Crystal, Symmetry, System, Method, Remark, Result
alpha-quartz germanium dioxide, -, "vacancy-assisted diffusion of substitutional Cl on O sites, path: the lowest for long-range travel along one line, charge +3", r2SCAN, the pair may not be bound; a rival form or path lies close; depends on the cell's size; not checked against measurements, migration volume (positive if pressure raises the barrier) -16.9 Å³; slope of the migration barrier with tensile biaxial strain in the (001) plane 13 meV/%; slope of the migration barrier with tensile strain under uniaxial stress along [100] (minimum over orientations) -91 meV/%; slope of the migration barrier with tensile strain under uniaxial stress along [100] (maximum over orientations) 81 meV/%
diamond (carbon), -, "vacancy-assisted diffusion of substitutional Sb on C sites, path: the lowest for long-range travel, charge -1", HSE06, depends on the cell's size; the same calculation in r2SCAN missed its lab check, migration volume (positive if pressure raises the barrier) 5.7 Å³; slope of the migration barrier with tensile biaxial strain in the (001) plane (minimum over orientations) -503 meV/%; slope of the migration barrier with tensile biaxial strain in the (001) plane (maximum over orientations) 120 meV/%; slope of the migration barrier with tensile strain under uniaxial stress along [110] (minimum over orientations) -249 meV/%; slope of the migration barrier with tensile strain under uniaxial stress along [110] (maximum over orientations) 356 meV/%
cubic tantalum carbide, -, "vacancy-assisted diffusion of substitutional W on Ta sites, path: the lowest for long-range travel", RPBE, a rival form or path lies close; not checked against measurements, migration volume (positive if pressure raises the barrier) 8.5 Å³; slope of the migration barrier with tensile biaxial strain in the (001) plane (minimum over orientations) -441 meV/%; slope of the migration barrier with tensile biaxial strain in the (001) plane (maximum over orientations) -185 meV/%; slope of the migration barrier with tensile strain under uniaxial stress along [100] (minimum over orientations) -187 meV/%; slope of the migration barrier with tensile strain under uniaxial stress along [100] (maximum over orientations) 30 meV/%
InP (indium phosphide), -, "vacancy-assisted diffusion of substitutional As on P sites, path: the lowest for long-range travel, charge -1", r2SCAN, a rival form or path lies close; this method missed its lab check, migration volume (positive if pressure raises the barrier) 6.9 Å³; slope of the migration barrier with tensile biaxial strain in the (001) plane (minimum over orientations) -120 meV/%; slope of the migration barrier with tensile biaxial strain in the (001) plane (maximum over orientations) 117 meV/%; slope of the migration barrier with tensile strain under uniaxial stress along [110] (minimum over orientations) -97 meV/%; slope of the migration barrier with tensile strain under uniaxial stress along [110] (maximum over orientations) 95 meV/%
theta-alumina, -, "migration of the Ta interstitial, path: the lowest for long-range travel along one line, charge +2", r2SCAN, a rival form or path lies close; not checked against measurements, migration volume (positive if pressure raises the barrier) 0.3 Å³
wurtzite beryllium oxide, -, "migration of the Cu interstitial, path: the lowest for long-range travel within one plane, charge 0", PBEsol, a rival form or path lies close; not checked against measurements, migration volume (positive if pressure raises the barrier) 1.3 Å³
anatase (titanium dioxide), -, "migration of the Ca interstitial, path: the lowest for long-range travel, charge +2", HSE06, a rival form or path lies close; not checked against measurements, migration volume (positive if pressure raises the barrier) 3.7 Å³; slope of the migration barrier with tensile biaxial strain in the (001) plane -21 meV/%; slope of the migration barrier with tensile strain under uniaxial stress along [100] (minimum over orientations) -185 meV/%; slope of the migration barrier with tensile strain under uniaxial stress along [100] (maximum over orientations) 168 meV/%
BN, F-43m, "V migration by the interstitial mechanism, path: the lowest for long-range travel, charge +2", PBEsol, a change of spin could lower the barrier; a rival form or path lies close; not checked against measurements, migration volume (positive if pressure raises the barrier) -1.5 Å³; slope of the migration barrier with tensile biaxial strain in the (001) plane (minimum over orientations) 50 meV/%; slope of the migration barrier with tensile biaxial strain in the (001) plane (maximum over orientations) 61 meV/%; slope of the migration barrier with tensile strain under uniaxial stress along [110] (minimum over orientations) -35 meV/%; slope of the migration barrier with tensile strain under uniaxial stress along [110] (maximum over orientations) 85 meV/%
bixbyite scandium oxide, -, "vacancy-assisted diffusion of substitutional La on Sc sites, path: the lowest for long-range travel, charge -3", HSE06, a rival form or path lies close; not checked against measurements, migration volume (positive if pressure raises the barrier) -3.7 Å³; slope of the migration barrier with tensile biaxial strain in the (001) plane (minimum over orientations) 8 meV/%; slope of the migration barrier with tensile biaxial strain in the (001) plane (maximum over orientations) 105 meV/%; slope of the migration barrier with tensile strain under uniaxial stress along [110] (minimum over orientations) -52 meV/%; slope of the migration barrier with tensile strain under uniaxial stress along [110] (maximum over orientations) 71 meV/%
bcc tantalum, -, "vacancy-assisted diffusion of substitutional Nb on Ta sites, path: the lowest for long-range travel", r2SCAN, a rival form or path lies close; the same calculation in PBEsol missed its lab check, migration volume (positive if pressure raises the barrier) 0.5 Å³; slope of the migration barrier with tensile biaxial strain in the (110) plane (minimum over orientations) -47 meV/%; slope of the migration barrier with tensile biaxial strain in the (110) plane (maximum over orientations) 34 meV/%; slope of the migration barrier with tensile strain under uniaxial stress along [100] (minimum over orientations) -2 meV/%; slope of the migration barrier with tensile strain under uniaxial stress along [100] (maximum over orientations) 0 meV/%
cubic zirconium nitride, -, "vacancy-assisted diffusion of substitutional Ni on Zr sites, path: the lowest for long-range travel", r2SCAN, a rival form or path lies close; not checked against measurements, migration volume (positive if pressure raises the barrier) 5.0 Å³; slope of the migration barrier with tensile biaxial strain in the (001) plane (minimum over orientations) -152 meV/%; slope of the migration barrier with tensile biaxial strain in the (001) plane (maximum over orientations) -111 meV/%; slope of the migration barrier with tensile strain under uniaxial stress along [100] (minimum over orientations) -69 meV/%; slope of the migration barrier with tensile strain under uniaxial stress along [100] (maximum over orientations) -35 meV/%
Nb (niobium), -, "vacancy-assisted diffusion of substitutional vanadium on Nb sites, path: the lowest for long-range travel", r2SCAN, an unconfirmed saddle; the same calculation in PBEsol missed its lab check, migration volume (positive if pressure raises the barrier) 1.7 Å³; slope of the migration barrier with tensile biaxial strain in the (110) plane (minimum over orientations) -83 meV/%; slope of the migration barrier with tensile biaxial strain in the (110) plane (maximum over orientations) 66 meV/%; slope of the migration barrier with tensile strain under uniaxial stress along [100] -6 meV/%
Pt, Fm-3m, "Zn migration by the vacancy mechanism, path: the lowest for long-range travel, on Pt's site, paired with a vacancy of Pt", PBEsol, a rival form or path lies close; this method missed its lab check, migration volume (positive if pressure raises the barrier) 3.0 Å³; slope of the migration barrier with tensile biaxial strain in the (111) plane (minimum over orientations) -63 meV/%; slope of the migration barrier with tensile biaxial strain in the (111) plane (maximum over orientations) -21 meV/%; slope of the migration barrier with tensile strain under uniaxial stress along [100] (minimum over orientations) -105 meV/%; slope of the migration barrier with tensile strain under uniaxial stress along [100] (maximum over orientations) 47 meV/%
zinc-blende GaAs, F-43m, "Zn migration by the vacancy mechanism, path: the lowest for long-range travel, on Ga's site, paired with a vacancy of Ga, charge -4", PBEsol, the pair may not be bound; a rival form or path lies close; the same calculation in r2SCAN missed its lab check, migration volume (positive if pressure raises the barrier) 0.6 Å³; slope of the migration barrier with tensile biaxial strain in the (001) plane (minimum over orientations) -48 meV/%; slope of the migration barrier with tensile biaxial strain in the (001) plane (maximum over orientations) 73 meV/%; slope of the migration barrier with tensile strain under uniaxial stress along [110] (minimum over orientations) -26 meV/%; slope of the migration barrier with tensile strain under uniaxial stress along [110] (maximum over orientations) 58 meV/%
AlAs (aluminum arsenide), -, "migration of the Au interstitial, path: the lowest for long-range travel, charge +1", HSE06, a rival form or path lies close; not checked against measurements, migration volume (positive if pressure raises the barrier) -3.5 Å³; slope of the migration barrier with tensile biaxial strain in the (001) plane 17 meV/%; slope of the migration barrier with tensile strain under uniaxial stress along [110] (minimum over orientations) 6 meV/%; slope of the migration barrier with tensile strain under uniaxial stress along [110] (maximum over orientations) 11 meV/%